Simulation summary

[DFT (PBE)] Fe2Mn2LuGe2 (P21212): volume = 14.4 Å³/atom
[DFT (PBEsol)] GaInPSb (R3m), -0.75% (0001) biaxial strain: volume = 26.6 Å³/atom